transition-state theory on rev-vdW-DF2//r²SCAN+rVV10 predicts that the reaction O-H* + AlMe2(OiPr) → O-AlMe(OiPr)* + CH4 (AlMe2(OiPr) = isopropoxodimethylaluminium) on methylated amorphous SiO2 (a model of SiOCH), with 2.8 Si-CH3 and 1.4 OH per nm² (1.45 nm² cell, gas at 10 Pa) (remark: this method missed its lab check on sticking probabilities; one patch of a glass that a learned potential made; the slab may have a lower form; with estimated vibrations) has a decadic logarithm of the rate coefficient in s⁻¹ for reaction out of the adsorbed state at 250 °C of 9.3.